Computed values

β-Si3N4 (P63/m), C on Si's site next to Ge on Si's site, net spin 1 μB at charge +1 and 0 μB at charge 0, in a metastable form at charge 0 | HISS (remark: such values missed their lab check) | photon energy of vertical emission on electron capture at charge +1, if radiative 3.85 eV | vertical hole photoionization energy of the defect in charge state +1 2.77 eV
3R-MoS2 (R3m), Pt on Mo's site | r2SCAN+rVV10 with HSE06 band edges | maximum stable charge state 1 e
substitutional Zr replacing Hf at the monoclinic HfO2 (100) twin boundary, charge state 0, single solute atom in a 1.10 nm² boundary cell | HSE06 hybrid DFT (remark: not checked against measurements) | effect of solute on work of separation, per solute atom, Rice-Wang (positive = cohesion-enhancing, negative = embrittling), ground-state solute site on either fracture surface -0.16 eV
cubic yttria (Ia-3), nickel at the yttrium position, Y site in a shell of 6 O, mean radius 2.28 Å, charge states 0 and -1 with net moments of 1 μB and 2 μB respectively | DD-r2SCAN (remark: such values missed their lab check) | photon energy of vertical emission on electron capture at charge 0, if radiative 3.75 eV | vertical defect-to-conduction-band transition energy, initial charge -1 6.16 eV